Calculated properties

DFT-r2SCAN run on Al11 Hf8 Sn1 W4 (C2/m, No. 12) finished: cell length a = 10.71 Å, b lattice parameter = 10.53 Å, c lattice constant = 7.518 Å
DFT-PBEsol run on rocksalt AmP, (001)-oriented surface, 11.3 Å thick film finished: average nearest-neighbour interatomic distance = 2.789 Å, geometric slab thickness excluding atomic radii = 8.392 Å, shortest interatomic contact = 2.785 Å